Simulation summary

At the PBEsol level, Ru₃Co₇Cu₄ in P3m1 shows a density of states within about 0.4 eV of the Fermi energy of 0.951 states/eV per atom, a spin polarisation of the electronic states near the Fermi level of -29.26 % and a largest local magnetic moment (spin contribution) of 1.675 μ_B. At the OFR2 level, a neutral tantalum monovacancy in Ta₂WVS₈ in Imm2 (24-atom cell) shows a density of states within about 0.4 eV of the Fermi energy of 0.500 states/eV per atom. According to HSE06, a neutral copper monovacancy in Ca₃Cu₂Zn₂Sb₄ in P-3m1 (44-atom cell) has a density of states within about 0.4 eV of the Fermi energy of 0.088 states/eV per atom. At the OFR2 level, a magnesium-on-indium substitution (7-fold site) in Pt₃In₄ in R-3m (1 in 16) shows a density of states within about 0.4 eV of the Fermi energy of 0.407 states/eV per atom. At the r2SCAN level, neutral nickel on the copper site (site 1 of 2) in Ni₃Cu₄ in I4/mmm (35-atom cell) shows a density of states within about 0.4 eV of the Fermi energy of 0.813 states/eV per atom, a spin polarisation of the electronic states near the Fermi level of -41.38 % and a largest local magnetic moment (spin contribution) of 0.707 μ_B. At the r2SCAN+SOC level, neutral hafnium on the niobium site in TiHf₂NbC₄ in P2/m (32-atom cell) shows a density of states within about 0.4 eV of the Fermi energy of 0.192 states/eV per atom. At the HSE06 level, Bi substituting for Sn in Zr5BSn3 in P63/mcm (1 in 12) shows a density of states within about 0.4 eV of the Fermi energy of 0.490 states/eV per atom. According to r2SCAN, an aluminum-on-indium substitution in ScPt₆In in P4/mmm (1 in 4) has a density of states within about 0.4 eV of the Fermi energy of 0.574 states/eV per atom. At the LDA level, a neutral oxygen monovacancy (4-fold site) in RuAgO₃ in Pmmm (30-atom cell) shows a density of states within about 0.4 eV of the Fermi energy of 0.555 states/eV per atom. According to PBEsol, Li substituting for Zn in SrMg2Zn2Ge2 in R-3m (1 in 8) (remark: doubtful) has a density of states within about 0.4 eV of the Fermi energy of 0.244 states/eV per atom. According to r2SCAN, a tantalum-on-scandium substitution (site 1 of 2) in Sc₄InSnC₂ in P-6m2 (1 in 16) has a density of states within about 0.4 eV of the Fermi energy of 0.396 states/eV per atom. At the BEEF-vdW level, In₆Se₇S in R-3m (middle pair) shows a density of states within about 0.4 eV of the Fermi energy of 0.182 states/eV per atom. According to r2SCAN+rVV10, Ru₃CoNiAl₅ in P4mm has a density of states within about 0.4 eV of the Fermi energy of 0.527 states/eV per atom. According to MS0, a copper-on-palladium substitution (site 2 of 3) in La₂Pd₄AgSi₃ in P-4m2 (1 in 16) has a density of states within about 0.4 eV of the Fermi energy of 0.529 states/eV per atom. At the r2SCAN+D3(BJ) level, Ta₃TeSe₅ in Cm shows a density of states within about 0.4 eV of the Fermi energy of 0.356 states/eV per atom, a Voigt–Reuss–Hill shear modulus of 27.07 GPa, an aggregate Young's modulus Y (VRH) of 66.53 GPa, a formation energy referenced to the C2/m phases of TaTe₂ and TaSe₂ of 0.474 meV atom⁻¹ and a Poisson's ratio (Voigt–Reuss–Hill average) of 0.229. According to HISS, MoReS₃Te in Pm has a density of states within about 0.4 eV of the Fermi energy of 0.296 states/eV per atom.